Simulation summary

Calculations on the (001) face of Hf4AlN2 (space group Cmcm) with DFT (r2SCAN) yield a surface energy of 2.05 J/m2.